formula  system  theory  mean internuclear distance r of the bonds taking part in the stretch [Å]
otherwise hydrogen-terminated Si(110) surface  band of the Si-H stretch of SiH bonded to three Si (2 modes per cell) at the reacting site before the step SiH3* → SiH* + H2(g) (at two bonded surface atoms (Ge-SiH3 and Ge-H)), slab model with a cell area of 1.3 nm²  rev-vdW-DF2  1.507
α-cristobalite SiO2(101) with 4.9 Si-H per nm²  band of the Si-H stretch of SiH bonded to three O (8 modes per cell), 1.6 nm² cell  PBEsol  1.482